At the r2SCAN+rVV10 level, POBrCl$_{2}$ (No. 62) shows a calculated E$_{g}$ of 4.6 eV.

According to r2SCAN, Ti$_{4}$V$_{3}$C$_{2}$N$_{5}$ (No. 139) has a calculated E$_{g}$ of 0.0 eV.

According to HSE06, ferroelectric Sn$_{2}$P$_{2}$S$_{6}$ has a calculated E$_{g}$ of 2.6 eV.

At the r2SCAN level, Rb$_{3}$Au$_{3}$Sn$_{2}$ (No. 166) shows a calculated E$_{g}$ of 0.0 eV.

According to HSE06, Th2Ni3P4 (P-4m2) has a calculated E$_{g}$ of 0.0 eV.

According to r2SCAN0, KSbF$_{6}$ (No. 166) has a calculated E$_{g}$ of 9.1 eV.

According to HSE06, Li$_{4}$Ca$_{3}$Si$_{2}$N$_{6}$ (No. 2) has a calculated E$_{g}$ of 4.0 eV.

According to HSE06, BaLa2Th2O8 (R-3m) has a calculated E$_{g}$ of 4.6 eV.